DFT results

Calculations on an In_Ca center in calcium scandate [Cmcm] (on 1 of 6 sublattice sites) with HSE yield a substitution energy of 5.82 eV.
Calculations on a Ti_V center in VWSn [I4/mmm] (on 1 of 10 sublattice sites) with GGA-PBEsol yield a substitution energy of -0.23 eV.
Calculations on In substituting for Sc (site 1 of 2) in Sc6SnSe5 [C2/m] (1 in 24) with HSE (remark: doubtful: it includes the strain energy of another functional's geometry) yield a substitution energy of 2.54 eV.
With PET-OMat-S (machine-learned potential), we obtain for a Ba_Sr center (4-fold site) in Sr5Ag3 [Fmmm] (on 1 of 20 sublattice sites) a substitution energy of 0.20 eV.
Calculations on Mg substituting for Zr in monoclinic ZrO2 [P21/c] (1 in 8) with GGA-PBEsol yield a substitution energy of 7.61 eV.
Calculations on a Se_I center (site 3 of 3) in W2O3I4 [P-1] (on 1 of 16 sublattice sites) with rVV10 (remark: doubtful: the cell isn't fully relaxed) yield a substitution energy of 2.19 eV.
With GGA-PBEsol, we obtain for a Co_Mn center in G-phase MnAl12 (on 1 of 4 sublattice sites) a substitution energy of 0.12 eV.
With r2SCAN+SOC, we obtain for a Br_C center in cubic zirconium carbide (on 1 of 16 sublattice sites) a substitution energy of 1.70 eV.
With r²SCAN, we obtain for Ba substituting for La in La2YLuO6 [P21/c] (1 in 8) a substitution energy of 4.08 eV.
With optB88-vdW, we obtain for Pb substituting for Sn in ZrRhSn [P-62c] (1 in 12) (remark: doubtful: it includes the strain energy of another functional's geometry) a substitution energy of 0.82 eV.
Calculations on a C_N center (site 4 of 4) in Mg2SnSiN4 [P21] (on 1 of 16 sublattice sites) with HSE yield a substitution energy of 3.65 eV.
Calculations on a Cd_Cu center (site 1 of 2) in enargite-type copper selenophosphate (on 1 of 12 sublattice sites) with HSE (remark: doubtful: it includes the strain energy of another functional's geometry) yield a substitution energy of 0.64 eV.